First-principles data

[RPBE at r2SCAN's lattice] baddeleyite-type HfO2, O-Ti pair (O_i–Ti_Hf), q = +2, point group C1: interatomic distance d_O–O from the defect O, averaged over 2 adjacent O atoms = 1.487 Å